Calculated properties

* Ir (iridium) (Fm-3m, no. 225), oxygen interstitial migration: PBEsol + harmonic transition-state theory on rescaled r²SCAN geometries and vibrations (remark: the same calculation in r2SCAN missed its lab check on diffusivities; most of the impurity would be trapped at vacancies, so a measured diffusivity would be lower) log10 of the diffusion coefficient in m²/s at 100 °C -37.8, log10 of the diffusion coefficient in m²/s at 400 °C -23.7, log10 of the diffusion coefficient in m²/s at 800 °C -17.1, apparent activation energy of the diffusion coefficient at 400 °C 2.35 eV, log₁₀ of the diffusivity prefactor in m²/s at 400 °C -6.1
* gas-phase dissociation EtCHO → CH2CHO + CH3, parent molecule: propanal: CCSD(T)//ωB97X-D3(BJ) (remark: not checked against measurements) energy required to break the bond at T = 0 K 3.54 eV
* Al3Sc (Pm-3m), Zr on Sc's site at the coherent twin boundary on (111): PBEsol on r²SCAN geometries (remark: not checked against measurements; the reference site may not be converged) ΔE_seg (site adjacent to the fault plane, nearest position, negative = segregation favored) 0.079 eV, minimum segregation energy among sites near the fault, negative if attractive 0.036 eV
* an adlayer of atomic B on Pt(111), 1.29 nm² cell: rev-vdW-DF2 Φ(θ = 0.8 nm⁻²) 5.94 eV, average QTAIM (Bader) charge per adsorbate at 0.8 nm⁻² 0.59 e, Φ(θ = 2.3 nm⁻²) 5.92 eV, average QTAIM (Bader) charge per adsorbate at 2.3 nm⁻² 0.59 e